Computed values

amorphous InGaZnO4 of low density (5.24 g/cm³), Ga atom (bonded to 4 O; 2.67 Å from the defect) at interstitial H (charge -1; as a hydroxyl; nearest metals Ga at 2.3 Å, Zn at 2.6 Å, Ga at 2.7 Å, Ga at 3.0 Å and In at 3.6 Å) | HSE06 on r2SCAN geometries (remark: such values missed their lab check; a learned potential made the glass; metals trap two of the electrons, and in HSE06 such forms are almost never as stable as charge +1) | C_Q(⁷¹Ga): -26.9 MHz
N DB with three Ga back bonds near the Al2SiO5/(0001) GaN interface, 1.1 Å into the GaN from interface 2, the N face, (000-1), of GaN against Al2SiO5, total charge 0, reaction: N• + H2 → N-H + H | r2SCAN+rVV10 (remark: one path at one site in one model; the released atom ends up bonded, not free; not checked against measurements) | energy of the reaction-path end point relative to the neutral dangling bond and H2 at infinite separation: -0.17 eV | reaction energy from isolated reactants to isolated products: -0.17 eV
isolated neutral V–Cu atom pair, lowest electronic state found, head-on collision, by centre-of-mass energy | scalar-relativistic PBE0 (remark: not checked against measurements) | distance of closest approach at 1000 eV: 0.518 angstrom | distance of closest approach at 3000 eV: 0.3593 angstrom
hydroxylated monoclinic HfO2(-111) surface (2.3 terminal OH/nm², 2.3 bridging OH/nm²), surface O atom (bonded to Hf, and to Hf of the adsorbate; accepting an H bond from O; level with the adsorbate-free surface's top heavy atom) beside the adsorbed product of the step O-Hf(NEtMe)3* + O3 → O-Hf(NEtMe)2(NMeCHMe-OOOH)* (earlier: Hf(NEtMe)4 binds at O-H and loses NEtMe as HNEtMe), coverage 0.76 per nm² | r2SCAN+rVV10 (remark: the product may have lower forms) | O–Hf bond length: 2.06 angstrom | O–Hf bond length to the adsorbate: 1.90 angstrom | d(H···A) of the H-bond accepted from O: 1.93 angstrom
clean molybdenum (110) surface, MoCl5 adsorbed on a full inhibitor layer of trimethoxy(propyl)silane (bound by Si(nPr)(OMe)3 → SiC5H13O2* + CH2O* + ½ H2; 2.0 per nm²), 1.54 nm² cell | r2SCAN+rVV10 (remark: the adsorbed precursor is ionized, so this holds only at about one per cell) | smallest separation between an Cl atom of the molecule and an C atom of an inhibitor: 3.07 angstrom | z-position of the precursor Mo relative to the top heavy atom of the undisturbed layer: 1.0 angstrom | q_Bader of the adsorbed molecule: -0.87 e
baddeleyite (ZrO2), C-on-O substitution (C_O), charge +3, spin 1/2, on the O site with 3 Zr at a mean 2.09 Å, about C1 symmetry, nucleus: Zr with 7 O at 2.09 to 2.23 Å, 2.92 Å from the atom with the most spin | HSE06 | e²qQ/h (⁹¹Zr): 26.7 MHz | η: 0.53 | ∫(ρ↑ − ρ↓) dV over the atom's Voronoi cell: 0.009 electrons | s-orbital spin population in the atom's PAW sphere: 0.002 electrons | p-orbital spin population in the atom's PAW sphere: 0.001 electrons | d contribution to the site's PAW-sphere spin magnetisation: 0.005 electrons
gas-phase reaction WO2F2 → WOF2 + O | a collision-limit estimate on r2SCAN-D4//PBE0-D3(BJ) (remark: not checked against measurements) | upper bound on log10(k∞/s⁻¹) at 200 °C: -60.6 | upper bound on log10(k∞/s⁻¹) at 300 °C: -46.9 | upper bound on log10(k∞/s⁻¹) at 400 °C: -37.3
gas-phase reaction SiH2(NH3) → SiH2 + NH3 | ωB97M-V//PBE0-D3(BJ) (remark: not checked against measurements) | DH_298 (bond dissociation enthalpy): 109.5 kJ mol⁻¹ | reaction Gibbs energy, Δ_rG, at T = 298 K and p = 1 bar: 70 kJ mol⁻¹ | reaction Gibbs energy, Δ_rG, at T = 500 K and p = 1 bar: 43 kJ mol⁻¹ | reaction Gibbs energy, Δ_rG, at T = 700 K and p = 1 bar: 16 kJ mol⁻¹
H-covered 3C-SiC(001)-2×1, band of the bend of SiH bonded to two C and Si (the higher in wavenumber of 2 such; 3 modes per cell) at the reacting site before the step CH3(g) + H* → CH4(g) (at a surface Si atom), 1.5 nm² cell | r2SCAN+rVV10 (remark: not checked against measurements; less sure, as it couples to atoms that were held) | I_IR per cell (E ⊥ surface): 0.6 km/mol
isolated neutral He–Cu atom pair, lowest electronic state found, head-on collision, by centre-of-mass energy | scalar-relativistic ωB97M-V (remark: not checked against measurements) | distance of closest approach at 1000 eV: 0.2231 angstrom | distance of closest approach at 3000 eV: 0.1239 angstrom
H-containing amorphous SiOCN (11 at.% H, simulated as Si40O40N18C10H14), reaction Si-N + H2O → Si-OH + H-N of one molecule with one Si-N bond, at one 1.68 Å bond picked for a low transition state, with the attacked Si bonded to 3 O and 1 N, and the leaving N to 1 H and 2 Si at angles of 118° and 125° to the bond | r2SCAN+rVV10 (remark: the glass is a bond-switching model) | ZPE correction to the energy of the unreacted molecule next to the bond (relative to the free gas and bare glass): 0.12 eV
gas-phase reaction BMe2(NEt2) → BMe2(NHEt) + C2H4 | transition-state theory on ωB97M-V//PBE0-D3(BJ) (remark: not checked against measurements) | log10[k∞(200 °C)/s⁻¹]: -24.6 | log10[k∞(300 °C)/s⁻¹]: -17.9 | log10[k∞(400 °C)/s⁻¹]: -13.2
reaction Ru(cymene)(chd)* + O* → Ru(cymene)* + cyclo[CH(O)CH2CH2CHCHCH]* on Ru(0001), chd: 1,3-cyclohexadiene, cymene: p-cymene | r2SCAN+rVV10//rev-vdW-DF2 (remark: this method puts whole depositions too far uphill) | reaction energy for separately adsorbed reactants and products: -1.66 eV
amorphous Y2O3 on an amorphous SiO2 substrate, model's 7 O atoms bonded to two Si and one Y in the amorphous SiO2 in a stack | PBEsol on HSE06 geometries (remark: atoms' shifts narrowly missed their lab check; one small model of the interface; includes this model's interface dipole) | average O 1s binding-energy shift in the initial-state approximation, referenced to the mean of the oxygen atoms inside the amorphous Y2O3: 1.79 eV | lowest initial-state O 1s BE shift with respect to the average line position inside the a-Y2O3: 1.49 eV | highest O 1s core-level BE shift excluding final-state effects, referenced to the mean line inside the amorphous Y2O3: 2.01 eV
D022-TiGa3 (I4/mmm), r2SCAN structure | r2SCAN with spin–orbit coupling | Fermi velocity averaged over the Fermi surface: 6.79 ×10⁵ m/s
cubic RuAl intermetallic (Pm-3m), [001] step on the (110) surface, unreconstructed, one layer high, from the vicinal (320) surface with terraces 10.5 Å wide, second lowest-energy edge termination in PBEsol at midway chemical potentials, whose least coordinated atom is Ru with 8 neighbours, with 0.5 fewer Al atoms per period than the crystal and its terraces would have | LDA on rescaled PBEsol geometries (remark: such dipoles came out smaller than the few measured ones) | electric dipole moment of one repeat length of step (positive for work function change ΔΦ < 0): 0.121 D
glassy TiSi2O6, reaction Ti-O + H2O → Ti-OH + H-O of one molecule with one Ti-O bond, at one 1.8 Å bond picked as typical, with the attacked Ti bonded to 5 O, and the leaving O to 1 Si and 1 Ti at an angle of 123° to the bond | PBE0-D3(BJ) on r2SCAN+rVV10 geometries (remark: a learned potential made the glass; the attacked bond doesn't fully break; a higher saddle may lie on the way) | calculated supercell bandgap at the Γ point in the transition state: 5.43 eV
monoclinic hafnium zirconium oxide HfZrO4 (Pc), Si–Al complex (Si_Hf–Al_Zr), polar orthorhombic phase, Hf and Zr in alternate (001) planes, charge -1, atom: Si with 5 O at 1.72 to 1.87 Å, part of the defect | r²SCAN | net Bader charge on Si in the ground state: 3.18 e
gaseous Ta(C2H5)Br4 | ωB97X-D3(BJ) | magnitude of the dipole moment: 1.74 D
amorphous Ga-Zn-O with Ga:Zn = 1:5, Zn atom (bonded to 5 O; to 4 O without the defect; 3.96 Å from the defect) at an O vacancy holding two H (charge 0; as two H on metals; the missing O was bonded to 2 Ga and 1 Zn; nearest metals Ga at 1.7 Å, Zn at 1.9 Å, Ga at 2.9 Å, Zn at 3.4 Å and Zn at 3.6 Å) | r²SCAN (remark: not checked against measurements; a learned potential made the glass; includes a lasting rearrangement of the glass; with the core hole its sign may differ) | initial-state Zn 1s core-level binding energy shift relative to the Zn average in the defect-free film: -0.50 eV | defect-induced initial-state shift in the Zn 1s binding energy of the same atom: -0.31 eV
reaction CHCl2I(g) + e⁻ → CCl2I⁺(g) + H⁻(g) + e⁻ | r2SCAN-D4//ωB97X-D3(BJ) (remark: not checked against measurements) | thermodynamic threshold energy at 0 K: 10.77 eV
gaseous CH2(SiMe3)2, name: bis(trimethylsilyl)methane | binary-encounter-Bethe (BEB) theory on Hartree-Fock orbitals with an ωB97M-V threshold | maximum total electron ionization cross section σ_max: 26.4 Å²
amorphous In-Ga-Zn-O (In:Ga:Zn = 2:1:1), O atom (neighbours In at 2.05 Å (which has 5 O), In at 2.14 Å (6 O), In at 2.20 Å (6 O)), defect-free, quenched sample 1, 1 eV broadening, energy scale calibrated to ZnO's measured peak | r2SCAN with half a core hole (remark: not checked against measurements; a learned potential made the glass) | oxygen K-edge photoabsorption cross section at peak 1 of 3: 1.31 Mb | oxygen K-edge photoabsorption cross section at peak 2 of 3: 0.66 Mb | σ_abs at the 3rd of 3 O K-edge peaks: 0.83 Mb
isolated neutral N–K atom pair, lowest electronic state found, relative to the separate atoms | scalar-relativistic CCSD(T) (remark: not checked against measurements) | interaction potential at an internuclear distance of 1.4 Å: 4.829 eV | interaction potential at an internuclear distance of 1.5 Å: 3.524 eV | interaction potential at an internuclear distance of 1.6 Å: 2.599 eV | interaction potential at an internuclear distance of 1.8 Å: 0.986 eV | interaction potential at an internuclear distance of 2 Å: -0.221 eV | interaction potential at an internuclear distance of 2.2 Å: -0.686 eV